Calculated properties

Crystal	Space group	Method	Bulk elastic modulus [GPa]
BeV₂O₆	No. 2	r2SCAN+U	19
Cu₂Si₄O₉	No. 14	r2SCAN+U+rVV10	26
LiCa2ICl4	P-1	r2SCAN meta-GGA	14
Li₂GdScNb₂₀O₃₂	No. 1	r2SCAN meta-GGA	124